Simulation summary

crystal  symmetry  theory  remark  ΔH_mix relative to TiTa5 (Cmmm) and ZrTa5 (Cmmm) [meV per atom]
ordered Zr0.5Ti0.5Ta5  C2/m  SG4  doubtful: it includes the strain energy of another functional's geometry  4.426